First-principles data

formula  symmetry  case  functional  remark  result
rock salt RbBr  Fm-3m, no. 225  -1% equibiaxial strain in (001)  r2SCAN meta-GGA  -  mh* (harmonic average over directions) 1.374 mₑ
MoTe4Br  P-1, no. 2  pressurized to 4 GPa  PBE+D3(BJ)  -  mh* (harmonic average over directions) 0.415 mₑ
Sn3SSe5  P3m1, no. 156  -  DFT-LDA  -  mh* (harmonic average over directions) 0.548 mₑ
Hf2SnSiO8  Pm, no. 6  -  PW91  -  mh* (harmonic average over directions) 1.880 mₑ
SnBiSbTe4  -  two-dimensional crystal, biaxially strained in plane by -1.5%  WC  -  mh* (harmonic average over directions) 0.153 mₑ; E_strain 3.480 meV/atom; mean normal membrane stress (tension positive) -1.618 N/m
HgZnS2  P63mc  +0.75% uniaxial strain along [1-100]  PBE+D3(BJ)  -  mh* (harmonic average over directions) 0.230 mₑ; E_strain 0.176 meV/atom; uniaxial stress σ (positive in tension) 0.328 GPa
CdMnTe2  Cm  +0.75% biaxial strain in the (001) plane  DFT (PBEsol)  doubtful  mh* (harmonic average over directions) 0.369 mₑ
cotunnite-type CaH2  Pnma  -2.4% biaxial strain in the (010) plane  r2SCAN meta-GGA  doubtful  mh* (harmonic average over directions) 2.119 mₑ